First-principles data

- YCd$_4$SbSO$_3$ (P4mm): MACE-MPA-0 (machine-learned potential) (remark: doubtful: the cell and its end members may not have kept one structure) energy of mixing from YCd4SbO4 and YCd4SbS4 in the P4/mmm structure 55.51 meV/atom